Calculations on monoclinic Rb2KInCl6 in P21/c, monoclinic with r2SCAN+rVV10 yield a zz component of the Rb electric-field-gradient tensor in its principal axis system of -1.80 ×10²¹ V/m², an EFG asymmetry parameter η at the Rb site of 0.11, a magnitude of C_Q(Rb) of 5.81 MHz, a highest NQR transition frequency for Rb of 2.91 MHz, a zz component of the K electric-field-gradient tensor in its principal axis system of 0.40 ×10²¹ V/m² and an EFG asymmetry parameter η at the K site of 0.52.
With r2SCAN+rVV10, we obtain for orthorhombic Zr2TeSe2 in Immm, orthorhombic a zz component of the Zr electric-field-gradient tensor in its principal axis system of -2.20 ×10²¹ V/m², an EFG asymmetry parameter η at the Zr site of 0.65, a magnitude of C_Q(Zr) of 9.34 MHz, a highest NQR transition frequency for Zr of 2.62 MHz, a zz component of the Te electric-field-gradient tensor in its principal axis system of -18.1 ×10²¹ V/m² and an EFG asymmetry parameter η at the Te site of 0.17.
Calculations on orthorhombic InCrSe3 in Cmc21, orthorhombic with DFT-HSE06 yield a calculated smallest direct band-gap energy E_g,dir of 1.62 eV.
Calculations on tetragonal VWMo2 in P4/mmm, tetragonal with DFT-r2SCAN yield a PDOS(E_F) of vanadium 3d orbitals per eV per atom of V of 0.44, a PDOS(E_F) of tungsten 5d orbitals per eV per atom of W of 0.25 and a PDOS(E_F) of molybdenum 4d orbitals per eV per atom of Mo of 0.37.
With DFT-HSE06, we obtain for monoclinic Al2Ge2O7 in P21/c, monoclinic a calculated smallest direct band-gap energy E_g,dir of 5.46 eV and a calculated E_g (with SOC) of 5.46 eV.
With DFT-r2SCAN, we obtain for orthorhombic UPd2Ga in Pnma, orthorhombic a mean atoms-in-molecules (AIM) charge on U of 1.53 e, a mean atoms-in-molecules (AIM) charge on Pd of -0.83 e and a mean atoms-in-molecules (AIM) charge on Ga of 0.13 e.
Calculations on rhodochrosite (MnCO3) with DFT-HSE06 yield a calculated E_gap of 5.43 eV.
With DFT-r2SCAN, we obtain for monoclinic Sc6BiAs2S3 in C2/m, monoclinic a real relative permittivity (n² − k²) at 633 nm of 5.2 and an imaginary permittivity ε″ at 633 nm of 8.6.